Task: estimate the PBE+D3(BJ) result for Rb$_{3}$Cl$_{2}$Br (P-6m2, hexagonal) (uniaxially strained by -2.4% along [0001]).
Answer: calculated minimum direct energy gap 4.327 eV

Task: estimate the LDA result for an atomically thin sheet of VPBr (isotropic in-plane strain of +2%).
Answer: density of states within about 0.2 eV of the Fermi energy 0.969 states/eV per atom

Q: What does PET-MAD-S 1.6 (machine-learned potential) give for Cs$_{2}$LiInI$_{6}$ (P4/mmm, tetragonal)?
A: The volume is 42.7 A^3/atom.

Q: What does rVV10 give for Ta$_{2}$Pt$_{3}$SSe$_{9}$ (P3m1, trigonal) (remark: doubtful: it includes the strain energy of another functional's geometry)?
A: The heat of formation is -0.47 eV atom⁻¹.

Q: What does PBE+D3(BJ) give for AlBNP (P-6m2, hexagonal) (applied [1-100]–[11-20] shear of +3%) (remark: doubtful)?
A: The static dielectric constant is 16.0.

Task: estimate the PBE result for Sc$_{3}$InGaN$_{5}$ (I4mm, tetragonal) (uniaxially strained by +0.5% along [001]).
Answer: E$_{strain}$ 0.204 meV atom⁻¹ and uniaxial stress (tension positive) 1.095 GPa

Q: What does PET-OMat-S (machine-learned potential) give for Sc$_{2}$GaBi$_{3}$ (P-6m2, hexagonal)?
A: The C44 is 24.77 GPa and the ν$_{VRH}$ is 0.407.

Task: estimate the vdW-DF-C09 result for HfZrN$_{2}$ (P-6m2, hexagonal) ((10-10)-plane biaxial strain: +0.75%).
Answer: volume 11.8 A^3/atom